Computed values

LiAgH₃ (11-20) (R3c), film thickness 7.5 Å / PBE / E_vac − E_F 4.38 eV
Ta₂NbGe₆, (001) film, ~14 Å thick ({0001} of the parent hexagonal lattice), outermost Ta replaced by Ti / optB86b-vdW / E_vac − E_F 4.33 eV
PdNi₅ (100) (C2/m), film thickness 18.6 Å / PBE / E_vac − E_F 5.01 eV
Fe₂PtNi₉ (0001) (P-3m1), film thickness 6.2 Å / PBE / E_vac − E_F 5.07 eV
AuMg, (110) film, thickness ≈ 9 Å, Ag substituted for the outermost Au / PBE+D3(BJ) / E_vac − E_F 4.03 eV
β-cobalt aluminide (110), film thickness 22.2 Å / PBEsol / E_vac − E_F 4.88 eV
metallic lithium (Li), (110) film, thickness: approx. 10 Å / r²SCAN / E_vac − E_F 3.33 eV
PdPtTe2 (R3m), (11-20) surface, 8.0 Å film / revPBE / E_vac − E_F 4.67 eV
In₆Sn (110) (C2/m), film thickness 9.7 Å / PBEsol / E_vac − E_F 3.94 eV
Ta₃Nb₂ (001) (C2/m), film thickness 10.3 Å / r²SCAN+rVV10 / E_vac − E_F 3.80 eV
ZrSnS2Se2, Cl substituting for Se in a sheet, 25% Cl / r²SCAN / E_vac − E_F 5.44 eV
Ta₂AsP (010) (Imm2), film thickness 6.8 Å / PBE / E_vac − E_F 4.75 eV
copper (Cu), (001) film, thickness ≈ 7 Å, Sn substituted for the outermost Cu / PBEsol / E_vac − E_F 3.79 eV
Sc, (111) film, about 8 Å thick / MS2 / E_vac − E_F 3.77 eV
AgCuZn2 (P4/mmm), (110) surface, 4.3 Å film / PBE / E_vac − E_F 4.29 eV
yttrium antimonide (YSb), (001) film, thickness: approx. 12 Å / PBEsol / E_vac − E_F 4.17 eV